rock-salt MgO, +1.6% uniaxial strain along [110] by GW (G0W0@r2SCAN) => calculated smallest valence-to-conduction band gap at the same k-point 7.544 eV [observed: unstrained MgO (Fm-3m): band gap 7.7 eV (direct, optical)]
AlNaS₂ (space group R3̄m, No. 166) by HSE06 => calculated smallest valence-to-conduction band gap at the same k-point 2.053 eV, directionally averaged hole effective mass (harmonic mean) 0.736 m₀